First-principles data

Task: estimate the r²SCAN+rVV10//rev-vdW-DF2 result for the reaction AlH(CH3)2Cl* + Ir(CO)3* → Al(CH3)2Cl* + IrH(CO)3* on Al/Ir-terminated IrAl(110) (remark: the same calculation in rev-vdW-DF2 missed its lab check; a bond is so stretched that an adsorbate may be little more than its pieces).
Answer: activation barrier from the separately adsorbed reactants 1.13 eV

Q: What does PBEsol at r²SCAN's lattice give for a nitrogen–nitrogen defect pair (N_i–N_i) in 4H-silicon carbide in P6_3mc (4H polytype, charge 0, C1 symmetry, local vibrational mode: the highest of 5 found about its light atoms, shared by the defect's N and N)?
A: The harmonic wavenumber is 1312 cm-1.

Q: What does LAK + Landauer transport give for the Si-terminated fluorite CoSi2(111) / 4 atomic planes of bcc W(110) / Si-terminated fluorite CoSi2(111) junction (listed from the bottom up, matched at 8:15:8 surface cells, strained by up to 3.4%, each crystal's close-packed rows turned from the last one's by 5° then 5°, the two leads aligned) (remark: the same calculation in r2SCAN missed its lab check on sharp joins of pure metals; an idealized interface)?
A: The specific resistance is 3.41 fΩ m², the mean electron reflection probability is 73.2 % and the Landauer conductance per area is 0.2148 ×10¹⁵ S/m².

Task: estimate the scalar-relativistic ωB97M-V result for the isolated neutral F–Te diatomic system (head-on impact, CM-frame energies, lowest electronic state obtained) (remark: not checked against measurements).
Answer: distance of closest approach (at 1000 eV) 0.4872 Å and distance of closest approach (at 3000 eV) 0.3194 Å

Task: estimate the r²SCAN+rVV10 result for isolated Zn atom on defective free-standing ML 1T-ZrS2 (one V_S, upper S sublayer) (relaxed adsorption geometry, approach from above) (remark: the spin state depends on the k-mesh).
Answer: Hirshfeld moment of Zn 0.00 μB and net spin moment 2 μB

Q: What does PBEsol ΔSCF on r²SCAN+rVV10 geometries give for an O atom (in C6H15O3Si; bonded to C and Si; one of 2 alike) of reacted Si(OEt)4 (split into C6H15O3Si (on O) and C2H5O (on Si)) on dried amorphous SiO2, with strained, exposed Si and 1.4 free OH per nm² (coverage 0.69 per nm²) (remark: not checked against measurements; one small patch, and a learned potential made the glass; the surface is metastable, as it has a lower form; other products may be lower)?
A: The core-level O 1s binding-energy shift (relative to O bonded to C and Si in gaseous Si(OEt)4) is 0.07 eV.

Q: What does r²SCAN+rVV10 give for a surface Zn atom (bonded to 3 O, and to Cl of the adsorbate; 0.6 Å below the adsorbate-free surface's top heavy atom) beside intact adsorbed ZnCl2 on amorphous InGaZnO4 with 6.9 OH per nm² (coverage 0.86 per nm²) (remark: one small patch, and a learned potential made the glass; the surface is metastable, as it has a lower form; a bond of the surface opens)?
A: The shortest bond length Zn-O is 1.90 Å, the longest bond length Zn-O is 1.98 Å and the bond length Zn-Cl (to the adsorbate) is 2.38 Å.

Task: estimate the RPBE on r²SCAN+rVV10 geometries result for lone bismuth adatom on suspended monolayer 1H-MoS2 with a molybdenum monovacancy (remark: not checked against measurements; a trap on the path costs more to leave; assumes that the spin changes freely; leaving the opening costs more).
Answer: barrier to pass through the sheet from where it lands 1.25 eV

Task: estimate the rev-vdW-DF2//r²SCAN+rVV10 result for the reaction PhPO3H2 → C6H6O3P* + H* (by C-H scission; PhPO3H2 = phenylphosphonic acid) on clean (110) surface of molybdenum (in-plane cell area 1.12 nm²) (remark: r2SCAN+rVV10 missed its lab check on barriers).
Answer: activation barrier (from the adsorbed state) 0.87 eV and transition-state energy (relative to the separated reactants) -2.92 eV

Task: estimate the optB88-vdW//r²SCAN+rVV10 result for the reaction [C4H3S]* + Ru(tmm)(CO)3 → [C4H3S]Ru(tmm)(CO)2* + CO (Ru(tmm)(CO)3 = tricarbonyl(trimethylenemethane)ruthenium) at a full inhibitor layer of thiophene (bound by thiophene → C4H3S* + ½ H2; 3.9 per nm²), less one molecule per cell, on clean TiN(100) (in-plane cell area 1.78 nm²) (remark: not checked against measurements; other bonds change too).
Answer: reaction energy (from the separated reactants to the adsorbed products) -0.09 eV and reaction energy (from the separated reactants to the separated products) 0.36 eV

Q: What does RPBE//r²SCAN+rVV10 give for the reaction HF(g) → HF(surface, split or whole) on clean (110) surface of InP following HF adsorption to a coverage of 2.0 molecules/nm² (1.47 nm² slab cell) (remark: r2SCAN+rVV10 missed its lab check on metals; a rebuilt layer, which a real surface needn't reach)?
A: The mean reaction energy (from zero up to this coverage) is -0.68 eV and the mean reaction energy (from 0.7 per nm² up to this coverage) is -0.73 eV.

Task: estimate the rev-vdW-DF2 result for an ordered monolayer of the sulfonic acid C18H38O3S (R-SO3H → RSO3* + ½ H2, R = octadecyl) on pristine (100) facet of Cu (Γ = 3.94 molecules nm⁻², 1/cell).
Answer: number of gauche bonds in the tails 0 per cell, mean number of bonds to the surface 3 per molecule and mean bond length from the molecule's O to the surface's Cu 2.08 Å